r2SCAN+rVV10 run on low-cristobalite SiO2(101) (single-silanol coverage: 4.9 nm⁻²), band of the symmetric N-C stretch of CH3 bonded to N (mixed with the rock of CH3 bonded to N; Si-N stretch of N bonded to two C and Si; the higher in wavenumber of 2 such; one mode per cell) at the reacting site after the step Hf-O-H* + SiH(NMe2)3 → Hf-O-SiH(NMe2)2* + HNMe2 (earlier: HfCl4 binds at O-H and loses Cl as HCl, then H2O replaces the grafted group's Cl with OH, releasing HCl (three times)), 1.6 nm² supercell (remark: the product may have lower forms) finished: mean length of the bonds involved in the stretch = 1.451 angstrom, longitudinal interatomic force constant (Cartesian IFC) of the bond = 21.2 eV/Å², relative contribution of the named vibration to the band = 40 %
r2SCAN+rVV10 run on Ru(0001), with a quarter layer of O in hcp hollows (2×2), band of the antisymmetric In-C stretch of CH3 bonded to In (one mode per cell) at the reacting site after the step InMe3 → InMe2* + Me*, 1.0 nm² supercell (remark: the product may have lower forms) finished: mean length of the bonds involved in the stretch = 2.130 angstrom, longitudinal interatomic force constant (Cartesian IFC) of the bond = 10.6 eV/Å²
PBEsol run on hydroxylated α-Al2O3(0001) slab bearing 15.3 bridging OH per square nanometer of surface, band of the Al-O stretch of OH bonded to two Al (3 modes per cell) at the reacting site after the step O-H* + HfBr4 → O-HfBr3* + HBr, 1.4 nm² supercell (remark: the product may have lower forms) finished: mean length of the bonds involved in the stretch = 1.808 angstrom
rev-vdW-DF2 run on NH2/NH-terminated β-Si3N4(0001) (6.0 NH2 nm⁻², 6.0 NH nm⁻²), band of the Si-C stretch of CH3 bonded to Si (mixed with the symmetric Si-N stretch of NH bonded to two Si; one mode per cell) at the reacting site after the step N-H* + SiMe3Cl → N-SiMe3* + HCl, 1.5 nm² supercell (remark: the product may have lower forms) finished: mean length of the bonds involved in the stretch = 1.884 angstrom
r2SCAN+rVV10 run on hydroxylated monoclinic ZrO2(001), with 7.5 bridging OH per nm², band of the Zr-O stretch of O bonded to Mo and Zr (one mode per cell) at the reacting site after the step O-H* + MoO2Cl2 → O-MoO2Cl* + HCl, 1.1 nm² cell (remark: the product may have lower forms) finished: mean length of the bonds involved in the stretch = 2.318 angstrom, longitudinal interatomic force constant (Cartesian IFC) of the bond = 0.5 eV/Å²
rev-vdW-DF2 run on bare monoclinic HfO2(-111), band of the antisymmetric Mo-F stretch of F bonded to Hf and Mo (one mode per cell) at the reacting site after the step MoF6 → MoF5* + F*, 1.3 nm² cell (remark: other bonds also changed, which the equation doesn't show; the product may have lower forms) finished: mean length of the bonds involved in the stretch = 2.086 angstrom
rev-vdW-DF2 run on Cl-passivated Si(100)-2×1 surface made up of Cl–Si–Si–Cl dimers, band of the Si-Cl stretch of Cl bonded to Si (the higher in wavenumber of 2 such; one mode per cell), 1.2 nm² supercell finished: mean length of the bonds involved in the stretch = 2.074 angstrom
r2SCAN+rVV10 run on amorphous InGaZnO4 with 6.9 OH per nm², band of the antisymmetric Si-Cl stretch of Cl bonded to Si (2 modes per cell) at the reacting site after the step O-Si(SiCl3)Cl2* + H2O → O-Si(SiCl3)Cl(OH)* + HCl (earlier: Si2Cl6 binds at O-H and loses Cl as HCl; SiCl3 = trichlorosilyl), 1.2 nm² cell (remark: one small patch, and a learned potential made the glass; the product may have lower forms) finished: mean length of the bonds involved in the stretch = 2.048 angstrom, longitudinal interatomic force constant (Cartesian IFC) of the bond = 14.8 eV/Å²